DFT results

With DFT-LDA, we obtain for Pd incorporated on the Pt sublattice (Pd_Pt) in MnCo3PtNi3 (Pmm2) (site fraction 1/4) (remark: doubtful: it includes the strain energy of another functional's geometry) a substitution energy of 0.46 eV.
With r2SCAN+D3(BJ), we obtain for Si incorporated on the Ru sublattice (Si_Ru) in FeSi-type RuGe (site fraction 1/16) a substitution energy of 1.94 eV.
Calculations on K substituting for Ba in BaTeSe2 (P4mm) (1 in 8) with r2SCAN meta-GGA yield a substitution energy of 2.29 eV.
Calculations on Ir incorporated on the Cr sublattice (Ir_Cr) in cubic Laves phase NbCr2 (site fraction 1/16) with r2SCAN meta-GGA yield a substitution energy of -1.17 eV.
Calculations on Ni incorporated on the Pt sublattice (Ni_Pt) in LaPt4Zn (F-43m) (site fraction 1/16) with r2SCAN+rVV10 yield a substitution energy of 0.48 eV.
Calculations on Sc incorporated on the Ta sublattice (Sc_Ta) in alpha-Ta2C (site fraction 1/18) with SevenNet-l3i5 (machine-learned potential) yield a substitution energy of 0.32 eV.
With r2SCAN meta-GGA, we obtain for Al incorporated on the Ga sublattice (Al_Ga) in Ta2Fe3Ga (P63/mmc) (site fraction 1/6) a substitution energy of -0.19 eV.
Calculations on Se incorporated on the O sublattice (Se_O) (site 4 of 4) in SnAl4O7 (Pmn21) (site fraction 1/28) with r2SCAN meta-GGA (remark: doubtful: the cell isn't fully relaxed) yield a substitution energy of 5.20 eV.